Simulation summary

When Si: the Si(001) surface with 1 N and 3 H added, structure 906f88 is calculated with PBEsol, the energy relative to the starting structure is 0.69 eV.